a free-standing (011) film of 8 cation layers cut from polar orthorhombic (Pca21) ZrO2, polar axis c, with 2 × (O replaced by 2 F) on each face per 38 Å² cell
functional: PBEsol on r2SCAN+rVV10 geometries
remark: not checked against measurements; includes the effect of the field from its faces' net charge; the bare film is only metastable; it may have no barrier to the lower form; only metastable
formation energy of the F-substituted slab from the clean slab and HF with loss of H2O, per O replaced by 2 F (negative if favourable): -2.198 eV

a-InGaZnO4 surface at a coverage of 6.9 OH/nm², band of the umbrella of CH3 bonded to C (mixed with the bend of CH bonded to two C and O; 2 modes per cell) at the reacting site after the step O-AlMe(OiPr)* + H2O → O-Al(OH)(OiPr)* + CH4 (earlier: AlMe2(OiPr) monomer binds at O-H and loses Me as CH4), 1.2 nm² surface cell
functional: r2SCAN+rVV10
remark: one small patch, and a learned potential made the glass; the product may have lower forms
contribution of the assigned motion to the band: 63 %

dissociation of adsorbed CH2CCHCCH2 into adsorbed CH2CCHCCH and H on Ni/Si-terminated NiSi(010) (b < a < c setting)
functional: harmonic transition-state theory on optB88-vdW//rev-vdW-DF2
remark: the same calculation in rev-vdW-DF2 missed its lab check on barriers; the barrier may be too low, as DFT didn't follow the whole path
log10(k_1/s⁻¹), forward step, T = 200 °C: 0.7
log10(k_1/s⁻¹), forward step, T = 300 °C: 2.9
log10(k_1/s⁻¹), forward step, T = 400 °C: 4.4
log10 of the site-normalized backward rate constant in s⁻¹ at unit coverages, 300 °C: 3.7

amorphous Ga-Zn oxide (Ga:Zn = 5:1), O atom (bonded to 3 Ga; 3.08 Å from the defect) at interstitial H (charge +1; as a hydroxyl; nearest metals Ga at 2.4 Å, Ga at 2.4 Å, Ga at 2.6 Å, Zn at 2.7 Å and Zn at 3.1 Å)
functional: LAK on r2SCAN geometries
remark: such values missed their lab check; a learned potential made the glass
¹⁷O quadrupolar coupling constant C_Q: 3.94 MHz

ordered Hf0.5Zr0.5O2 in Pc, pair made of an oxygen vacancy defect and an yttrium-on-zirconium substitution, polar orthorhombic phase, Hf and Zr in alternate (001) planes, charge 0, spin 1/2, on the O site with 1 Hf and 2 Zr at a mean 2.11 Å, about C1 symmetry, nucleus: O with 2 Zr at 2.06 to 2.28 Å and 2 Hf at 2.13 to 2.25 Å, 5.48 Å from the atom with the most spin
functional: PBEsol on HSE06 geometries
a_iso(¹⁷O): -9.61 MHz
anisotropic ¹⁷O hyperfine coupling constant b (A∥ = a + 2b): -1.71 MHz
¹⁷O quadrupole coupling constant: -1.06 MHz
site spin magnetisation (Voronoi-cell integration): 0.011 electrons

amorphous In-Ga-Zn oxide (In:Ga:Zn = 1:1:4), Zn atom (neighbours O at 1.87, 1.89 and 1.94 Å; nearest metal Ga at 2.65 Å; 2.23 Å from the defect) at an O vacancy (charge +2; the missing O was bonded to 1 In and 2 Zn; nearest metals Zn at 1.9 Å, Zn at 2.2 Å, Zn at 2.6 Å, In at 3.0 Å and In at 3.4 Å)
functional: r2SCAN
remark: such values missed their lab check; a learned potential made the glass
electric quadrupole interaction constant C_Q(⁶⁷Zn): 47.0 MHz
η_Q: 0.57

near-surface H out-diffusion in Mo(110), 6 H per cell (10.7 nm⁻²), the most weakly bound one diffusing out from its most stable site within 2.15 Å depth to the most stable surface site while the others stay on the surface, no tunneling
functional: rev-vdW-DF2 + harmonic transition-state theory
remark: not checked against measurements; rough, as the saddle is mainly a motion of other atoms; the saddle leads to a state with another adatom moved
base-10 logarithm of the rate constant in s⁻¹ at 200 °C: 13.0
base-10 logarithm of the rate constant in s⁻¹ at 300 °C: 13.1
base-10 logarithm of the rate constant in s⁻¹ at 400 °C: 13.1

a-Ga-Zn-O (cation ratio Ga:Zn = 2:1), Ga atom (bonded to 4 O; 3.76 Å from the defect) at interstitial H (charge +1; as a hydroxyl; nearest metals Ga at 2.3 Å, Ga at 2.4 Å, Ga at 2.6 Å, Ga at 3.3 Å and Ga at 3.3 Å)
functional: HSE06 on r2SCAN geometries
remark: such values missed their lab check; a learned potential made the glass; the sign means little, as η is near 1
⁷¹Ga quadrupolar coupling constant C_Q: -17.5 MHz

Mg3CdTe4 in P-43m, interstitial Au, an ordered alloy
functional: DD-RSH-CAM
remark: a lower state may be missing; this method missed its lab check
most positive stable charge state: 1 e
lowest stable charge state q: -1 e

bare (0001)-oriented β-Si3N4 surface, surface N atom (bonded to 3 Si, and to Ti of the adsorbate; 0.1 Å below the adsorbate-free surface's top heavy atom) beside intact adsorbed Ti(NMe2)4, 0.67 nm⁻² coverage
functional: PBEsol ΔSCF on r2SCAN+rVV10 geometries
remark: its lab check passed, but had no case like this; the surface is metastable, as it has a lower form; at best metastable, as a reacted form is lower
N 1s BE (vs. E_vac of the adsorbate-free surface, one-point calibration to experiment): 403.41 eV
E_B(N 1s) − E_B(substrate N 1s): 0.59 eV

platinum diffusing through bulk rhodium
functional: RPBE
remark: the same calculation in r2SCAN missed its lab check
excess energy of Pt on a substitutional site over the most favorable Pt configuration there: 0.00 eV
energy of the Pt_Rh–v_Rh pair above the most favourable Pt configuration there: 1.59 eV

N2 adsorbed on 4H-SiC(0001), with one H on each top Si atom, coverage 1.02 per nm², intact
functional: RPBE-D3//r2SCAN+rVV10
remark: not checked against measurements
adsorption energy (negative if bound): -0.08 eV

amorphous oxide with a metal composition of In:Ga:Zn = 2:1:2, O atom (neighbours Ga at 1.89 Å (which has 4 O), In at 2.20 Å (5 O), In at 2.23 Å (6 O), In at 2.35 Å (5 O)), defect-free, melt-quenched sample 5, broadened by 1 eV, energy scale aligned to the experimental peak of ZnO
functional: r2SCAN with a full core hole
remark: not checked against measurements; a learned potential made the glass
O K-edge XAS peak cross-section (1st of 3 peaks): 1.05 Mb
oxygen K-edge photoabsorption cross section at peak 2 of 3: 0.59 Mb
absolute height of the 3rd of 3 oxygen K-edge absorption peaks: 0.52 Mb

a-Ga-Zn-O (cation ratio Ga:Zn = 1:1), Zn atom (bonded to 3 O; to 4 O without the defect; 1.62 Å from the defect) at an O vacancy (charge 0; the missing O was bonded to 1 Ga and 2 Zn; nearest metals Ga at 1.5 Å, Zn at 1.6 Å, Zn at 1.8 Å, Zn at 2.9 Å and Zn at 3.8 Å)
functional: LAK on r2SCAN geometries
remark: such values missed their lab check; a learned potential made the glass
electric quadrupole interaction constant C_Q(⁶⁷Zn): 17.2 MHz

tungsten carbide (WC) in P-6m2, iridium interstitial migration
functional: RPBE on r2SCAN geometries
remark: not checked against measurements
E_m in the (001) plane: 0.80 eV
upper bound on the barrier to 3D long-range migration, E_m: 3.52 eV
transition-state solution energy of Ir, highest saddle, vs. elemental bulk Ir: 12.02 eV

aluminum nitride (AlN), pair made of an aluminum vacancy defect and a sulfur-on-nitrogen substitution, charge-state-specific ground-state geometry
functional: DD-r2SCAN
remark: not checked against measurements
acceptor level (0/1-) above E_v: 2.64 eV
pressure dependence of the (0/-1) level above E_V, d(E_T − E_V)/dP: 2 meV/GPa
linear pressure coefficient of E_CBM − ε(0/-1): 42 meV/GPa